DFT results

Ba4Nb2O9 (space group P6_3/m) (ion: Li, by: interstitial, directions: 1) was studied in HSE06 (on a learned potential's structures, which DFT didn't relax again where its forces were small, with any size correction from that potential's own relaxations, and in HSE06's lattice) (remark: here with no correction for the supercell's size), where its migration barrier for interstitial Li along the easiest path, by HSE06 equals 0.758 eV. zircon lutetium orthovanadate (ion: Li, by: interstitial, directions: 1) was studied in HSE06 (on a learned potential's structures, which DFT didn't relax again where its forces were small, with any size correction from that potential's own relaxations, and in HSE06's lattice), where its migration barrier for interstitial Li along the easiest path, by HSE06 equals 0.067 eV.